According to DFT-HSE06, TaGaK₄Cl₁₂ (R3̄m, #166) has a calculated smallest valence-to-conduction band gap at the same k-point of 2.585 eV. According to PBE+D3(BJ), GeSn₂Zn₃O₆ (Pmm2, #25) (at 6 GPa) has a unit-cell parameter a of 3.219 Å, a b-axis length of 11.12 Å, a lattice constant c of 4.407 Å, a ρ_calc of 6.341 g cm⁻³, an average nearest-neighbour interatomic distance of 1.993 Å and a ⟨d⟩ from the Ge site to its 2 NNs of 2.009 Å. According to DFT (LDA), Sn₂Pb₄P₂O₁₃ (Imm2, #44) has a conduction-band effective mass of 0.24 m_e. At the MACE-MPA-0+D3(BJ) (machine-learned potential) level, Mo₂Ta₂O₁₁ (R3̄m, #166) (at 4 GPa) shows a volume of 14.3 Å³ per atom.